DFT results

crystal & space group & theory & result \\
\hline
Ni₂BaAsP & I4mm & r2SCAN & mean atoms-in-molecules (AIM) charge on Ba 1.31 e; mean atoms-in-molecules (AIM) charge on Ni 0.09 e; mean atoms-in-molecules (AIM) charge on As -0.69 e; mean atoms-in-molecules (AIM) charge on P -0.79 e \\
SnGaIrCa & Amm2 & r2SCAN & C11 115 GPa; C12 89.1 GPa; C13 39.6 GPa; C22 162 GPa; C23 45.3 GPa; C33 94.6 GPa \\
ZrHfSi₄ & Amm2 & r2SCAN & Fermi-level DOS projected onto Hf 5d orbitals (per eV per Hf atom) 0.35; Fermi-level DOS projected onto Zr 4d orbitals (per eV per Zr atom) 0.39; Fermi-level DOS projected onto Si 3p orbitals (per eV per Si atom) 0.10 \\
Ta4V2Au3C3 & C2/c & r2SCAN & volume per atom 14.0 Å³ per atom \\